Simulation summary

Formula & Space group & System & Functional & Remark & Result \\
\hline
gas-phase dissociative electron attachment e⁻ + SiF3(NHMe) → SiF2(NHMe)⁻ + F & - & - & CCSD(T)//ωB97X-D3(BJ) & not checked against measurements & thermochemical threshold energy at 0 K 5.35 eV \\
an extra Co atom in amorphous InGaZnO4 & - & charge +3, Fermi level at mid-gap, mean over cells' lowest sites & PBEsol on r²SCAN geometries & not checked against measurements; a learned potential made the glass & solution energy (against bulk Co) -1.08 eV; solution energy (against a free Co atom) -6.90 eV \\
gaseous SeF5⁻ & - & singlet, anion of: selenium pentafluoride & ωB97X-D3(BJ) & - & zero-point energy 0.295 eV; lowest harmonic wavenumber 200 cm-1; highest harmonic wavenumber 696 cm-1 \\
InGaZnO$_{4}$ in the amorphous phase & - & In atom (bonded to 5 O at 2.11 to 2.26 Å), melt-quench model no. 7, without defects & DFT-r2SCAN & such values missed their lab check, which had only other elements; a learned potential made the glass & quadrupole coupling C_Q of ¹¹⁵In -96 MHz; field-gradient asymmetry η 0.57 \\
gaseous Zr(OMe)4(CO) & - & name: carbonyltetramethoxozirconium & B2GP-PLYP-D3(BJ)//ωB97X-D3(BJ) & not checked against measurements & vertical ionization energy 9.44 eV; adiabatic ionization energy 8.58 eV; adiabatic electron affinity 0.30 eV; anion vertical detachment energy 1.50 eV \\
CHCC(ads) → CH(ads) + C2(ads) on Si-terminated t-MoSi$_{2}$(112) & - & - & optB88-vdW//rev-vdW-DF2 & the same calculation in rev-vdW-DF2 missed its lab check; the surface itself rearranges; a much lower path may exist & activation barrier from the adsorbed reactant 2.14 eV \\
F-terminated amorphous HfO$_{2}$ (6.7 F nm⁻²) & - & inhibitor layer of aniline (bound by aniline → aniline*), 1.19 nm² supercell, coverage of 0.8 molecules/nm² & transition-state theory on optB88-vdW//r²SCAN+rVV10 & r2SCAN+rVV10 missed its lab check on layers' densities and losses; one patch of a glass that a learned potential made; the slab has a lower form & log10 of the rate constant of molecular desorption in s⁻¹ (150 °C) 1.2; log10 of the rate constant of molecular desorption in s⁻¹ (250 °C) 4.3; log10 of the rate constant of molecular desorption in s⁻¹ (350 °C) 6.4; log10 of the rate constant of molecular desorption in s⁻¹ (450 °C) 7.9 \\
gas-phase ion-pair formation e⁻ + GeCl2(NEtMe) → GeCl2⁻ + NEtMe⁺ (rearranged) + e⁻ & - & - & ωB97M-V//ωB97X-D3(BJ) & not checked against measurements & thermochemical threshold energy at 0 K 4.90 eV \\
surface of dried amorphous SiO$_{2}$, with exposed Si atoms under strain and 1.4 free OH per square nanometre & - & C atom (bonded to H and 2 C; C-C 1.37 to 1.41 Å) of intact adsorbed pyrrole, at a coverage of 0.69/nm² & HSE06 ΔSCF on r²SCAN+rVV10 geometries & its lab check passed, but had no case like this; one small patch, and a learned potential made the glass; the surface is metastable, as it has a lower form & core-level C 1s binding energy (from the vacuum level of the adsorbate-free surface, calibrated to one measured line) 291.46 eV \\
Al(CH$_{3}$)$_{3}$/Ru(10-15) & - & - & rev-vdW-DF2 & some starts fell apart, so it may be short-lived & zero-point energy change on adsorption 0.01 eV; net Bader charge on the adsorbate 0.45 e; work function change on adsorption (one adsorbate per 1.35 nm²) -0.38 eV; highest harmonic wavenumber of the adsorbate 3005 cm-1 \\
anatase TiO2 with 6 Zr for Ti in 8 formula units & - & one quasi-random cell, stress-free & DFT (LDA) & the same calculation in r2SCAN+rVV10 missed its lab check; these methods wrongly put other TiO2 phases below rutile & energy relative to the rutile phase -38.3 meV per formula unit \\
amorphous In-Ga-Zn oxide (In:Ga:Zn = 1:2:1) & - & Ga atom (bonded to 4 O; 3.06 Å from the defect) at interstitial H (charge -1; as H on metal; nearest metals Ga at 1.6 Å, Zn at 2.1 Å, Ga at 2.7 Å, Ga at 3.1 Å and Ga at 3.2 Å) & HSE06 on r²SCAN geometries & such values missed their lab check; a learned potential made the glass; usually not the lowest form at this charge; includes a lasting rearrangement of the glass; the sign means little, as η is near 1 & quadrupole coupling C_Q of ⁷¹Ga -13.9 MHz \\
dissociation of adsorbed SiH$_{2}$I$_{2}$ into adsorbed SiH$_{2}$I and I on Mo(111) & - & - & harmonic transition-state theory on RPBE//rev-vdW-DF2 & it probably has a faster way to split; no saddle, as the path falls straight to the products; a reactant or product has no intact minimum; further bonds break past the saddle & log10 of the forward rate constant in s⁻¹ (200 °C) 12.3; log10 of the forward rate constant in s⁻¹ (300 °C) 12.4; log10 of the forward rate constant in s⁻¹ (400 °C) 12.5; log10 of the reaction probability per collision from the gas (300 °C) -2.2 \\
AlN(0001), with NH2 on three in four of the top Al atoms and NH3 on the rest & - & reaction N-H* + Ru(dmpd)2 → N-Ru(dmpd)* + Hdmpd (Ru(dmpd)2 = bis(2,4-dimethylpentadienyl)ruthenium), 1.00 nm² cell & HSE06-D3(BJ)//r²SCAN+rVV10 & r2SCAN+rVV10 missed its lab check on barriers; a lower path may exist; the polar slab has an unscreened field & activation barrier (from the adsorbed state) 2.92 eV; transition-state energy (relative to the separated reactants) 2.19 eV \\
Σ5 (310)[001] symmetric tilt coincidence-site-lattice boundary in CsCl-type RuAl with Si occupying the Ru site & - & one impurity atom per 0.84 nm² & DFT-r2SCAN & not checked against measurements & segregation energy from a substitutional site in bulk RuAl (negative if bound) (most stable site) -1.66 eV \\
the gas-phase dissociative electron attachment e⁻ + TaF2(NH2) → TaF(NH2) + F⁻ & - & - & PBE0-D3(BJ)//ωB97X-D3(BJ) & not checked against measurements; a ground state's spin is unsure & thermochemical threshold energy at 0 K 3.20 eV \\
gas-phase reaction RuCl4 → RuCl3 + Cl & - & - & ωB97M-V//PBE0-D3(BJ) & not checked against measurements; a ground state's spin is unsure & reaction enthalpy at 298 K 232.9 kJ/mol \\
hexagonal GaN & - & Mn$_\text{Ga}$-H$_\text{i}$ associate, charge 0, C3v symmetry, atom: the defect's H, with 1 N and 1 Mn as neighbours & DFT-r2SCAN & - & bond angle N-H-Mn 180 degrees \\
porous OSG (SiCOH) with CH3/Si = 2/3 (Si$_{27}$C$_{18}$O$_{45}$H$_{54}$ cell) & - & reaction Si-O + H2 → Si-H + H-O of one molecule with one Si-O bond, at the bond with the most stable TS found & rev-vdW-DF2 on r²SCAN+rVV10 geometries & barely checked against measurements; the glass is a bond-switching model; probably about 0.2 eV too low, to judge by coupled cluster on molecules & activation barrier (from the molecule's lowest state beside the bond) 2.33 eV \\
reaction RhCp(CO)2(g) + 23/12 O2(g) → Rh(s) + 2/3 CpH(g) + 5/3 CO2(g) + 2 CO(g) + 1/2 H2O(g) & - & - & optB88-vdW//rev-vdW-DF2 & this method missed its lab check, putting depositions too far uphill & electronic reaction energy -6.75 eV; reaction free energy with each gas at 1 bar (200 °C) -8.03 eV; reaction free energy with each gas at 1 bar (300 °C) -8.29 eV; reaction free energy with each gas at 1 bar (400 °C) -8.54 eV \\
Al(CH$_{3}$CH(CH$_{2}$)CH$_{3}$)F surface species on NiAl(110) whose outermost layer consists of Al and Ni atoms & - & - & optB88-vdW//rev-vdW-DF2 & the same calculation in rev-vdW-DF2 missed its lab check & formation energy (against Al(s), CH4(g), HF(g) and H2(g)) -0.53 eV \\
gas-phase reaction GeMeCl3 → GeCl3 + Me & - & - & PBE0-D3(BJ) & - & bond dissociation enthalpy at 298 K 319.6 kJ/mol; reaction entropy at 298 K and 1 bar 163 J/(mol K) \\
Sc,Ta-codoped polar orthorhombic ZrO$_{2}$ (Pca2₁) with 12.5% Sc and 12.5% Ta on the cation sites & - & σ = 0, one Zr$_{24}$Sc$_{4}$Ta$_{4}$O$_{64}$ SQS supercell, coherent polarization reversal with polar/spacer layer exchange & HSE06 on r²SCAN+rVV10 geometries & not checked against measurements; may be too low, as this method's own top may lie elsewhere; another path to the same state is lower & switching barrier 33.4 meV per formula unit \\
sinoite (N$_{2}$OSi$_{2}$) & - & Mg$_\text{i}$ center & DFT-r2SCAN & this charge state isn't settled & Bader charge of the Mg atom (defect charge -2) 1.75 e \\
a-In–Ga–Zn–O with cation ratio In:Ga:Zn = 5:1:3 & - & Zn atom (bonded to 4 O; 2.31 Å from the defect) at an O vacancy holding two H (charge +2; as one H on metal and a hydroxyl; the missing O was bonded to 2 In and 1 Zn; nearest metals In at 2.0 Å, In at 2.1 Å, Zn at 2.3 Å, In at 3.2 Å and Zn at 3.3 Å) & DFT-r2SCAN & not checked against measurements; a learned potential made the glass; without the cell's charged background, about 0.2 eV higher per unit of positive charge; with the core hole its sign may differ & initial-state Zn 1s binding-energy shift (relative to its element's mean in the defect-free film) -0.06 eV; initial-state Zn 1s binding-energy shift (relative to the same atom without the defect) 0.27 eV \\
gas-phase dissociation GeHMeCl → GeMeCl + H & - & - & B2GP-PLYP-D3(BJ)//ωB97X-D3(BJ) & not checked against measurements & bond dissociation energy at 0 K 1.79 eV \\
Cu & Fm-3m & adsorbed atomic Se on the (111) surface, unreconstructed, with the A step (close-packed, with a square microfacet), on the vicinal (557) surface with terraces 12.4 Å wide, one Se per 7.6 Å of step, with Se at the step, bonded to 1 Cu of the step's foot, 2 Cu of the terrace and 1 Cu of the step's edge & DFT-PBEsol & not checked against measurements; on a coarse k-mesh; may be a saddle & energy above its best site at the step 0.47 eV \\
single Mo adatom on W(110) with Ti in a quarter of its top layer & - & - & transition-state theory on r²SCAN+rVV10 & not checked against measurements; the added element's arrangement is assumed & rate per path of hopping in the easiest direction (25 °C) 7.2e-12 s⁻¹; rate per path of hopping in the easiest direction (100 °C) 4e-07 s⁻¹; rate per path of hopping in the easiest direction (250 °C) 0.11 s⁻¹; rate per path of hopping in the easiest direction (400 °C) 110 s⁻¹ \\
aqueous SiF$_{3}$-OSi(OSiH$_{3}$)$_{3}$ + OH⁻ reaction (Si–O cleavage, SiO$_{2}$ cluster model) & - & plus 3 explicit H2O, etchant conc. 1 M, proceeding associatively & ωB97M-V/SMD//B3LYP-D4 & this method missed its lab check; no saddle was found, so a constrained structure stands in for it & electronic energy of the first transition state relative to the separated reactants (Si-O forms and H transfer) -33.8 kJ/mol \\
Ta(NMe2)5 adsorbed on bare CoSi2(111), ending in a Si-Co-Si trilayer & - & coverage 0.91 per nm², intact & rev-vdW-DF2 & not checked against measurements; at best metastable, as a reacted form is lower in r2SCAN+rVV10 & adsorption energy (negative if bound) -0.87 eV \\
aqueous conversion of [Bi(SO4)(H2O)6]⁺ (capped trigonal prismatic, singlet, ligand bound by 1 sulfuryl O) to [Bi(SO4)(H2O)6]⁺ (square antiprismatic, singlet, ligand bound by 2 sulfuryl O) & - & ligand, in any protonation state: sulfate & LC-ωPBE-D3(BJ)/SMD//B3LYP-D4 with no outer waters & not checked against measurements & standard Gibbs energy change at 25 °C 4.3 kJ/mol \\
interstitial O near the interface of amorphous HfO2 on amorphous SiO2 & - & 2.2 Å into the amorphous SiO2 from interface 2, bonded to 1 O + 1 Si at charge 0, bonded to 1 Hf + 1 Si at charge -2 & DFT-HSE06 & one site in one model; includes a wider rearrangement of the stack; not converged with the cell's size; this method missed its lab check & transition level above valence band of amorphous HfO2 (0/-2) 1.45 eV; transition level below conduction band of amorphous HfO2 (0/-2) 4.10 eV; transition level above valence band of amorphous SiO2 (0/-2) 1.95 eV; transition level below conduction band of amorphous SiO2 (0/-2) 5.53 eV \\